DFT results

r²SCAN+rVV10 predicts that tetragonal LaOF (100) on monoclinic BiScO3 (010) has an ideal work of separation of 1.10 J m⁻², a d_min (film–substrate) of 2.08 angstrom and an interfacial dipole energy of -0.94 eV.
r²SCAN+rVV10 predicts that W(110) on Pd2Si(10−11) (Fe2P structure) has an ideal work of separation of 3.86 J m⁻², an adhesion work (no more than twice the surface energy of the metal) of 3.86 J m⁻², a contact angle of 91 ° and a vertical distance across the interface of 1.95 angstrom.
r²SCAN+rVV10 predicts that rhombohedral SnSb2Te4 (0001) on cubic Cs2TeCl6 (111) has an ideal work of separation of 0.20 J m⁻², a d_min (film–substrate) of 3.79 angstrom and an interfacial dipole energy of 0.25 eV.
r²SCAN+rVV10 predicts that an Au (111)/Sc-terminated ScB2 (11−21) (aluminium diboride type) stack has an ideal work of separation of 2.75 J m⁻², an adhesion work (no more than twice the surface energy of the metal) of 2.45 J m⁻², a contact angle of 0 ° and a vertical distance across the interface of 1.65 angstrom.
r²SCAN+rVV10 predicts that P21/m Ta2Se3(10-1) on P-6m2 WN(10-10) has an ideal work of separation of 0.47 J m⁻², a d_min (film–substrate) of 3.15 angstrom and a work function of Ta2Se3 minus that of WN of -0.49 eV.
r²SCAN+rVV10 predicts that rock-salt TbTe (100) on cubic TaN (100) has an ideal work of separation of 1.27 J m⁻², a d_min (film–substrate) of 2.33 angstrom and a work function of TbTe minus that of TaN of 0.18 eV.
r²SCAN+rVV10 predicts that rhombohedral Ni3Se2 (01-12) on rhombohedral SrZrN2 (10-14) (remark: this method failed a lab check: work of separation) has an ideal work of separation of 0.55 J m⁻².
r²SCAN+rVV10 predicts that C2/m AlNbO4(001) on P63mc ZnO(10-10) has an ideal work of separation of 1.11 J m⁻², a d_min (film–substrate) of 1.87 angstrom and an interfacial dipole energy of -0.43 eV.